1. boron-doped silicon with a dopant concentration of 10^20.31 cm⁻³, grown at 500 °C under a hydrogen partial pressure of 10^0 bar and subsequently annealed at 500 °C: r2SCAN (remark: an upper limit) common logarithm of the compensating charge per cubic centimetre 12
2. BaRh2B2 (I4/mmm): DFT-PBEsol E_form -0.50 eV per atom
3. rhombohedral Pb2LuNbO6 (R3): DFT-r2SCAN mass density 8.97 g/cm^3, formation energy with respect to competing phases 35 meV atom⁻¹, E_coh 5.83 eV per atom
4. monoclinic Cs6S11 (Cm): r2SCAN+rVV10 E_form -0.89 eV per atom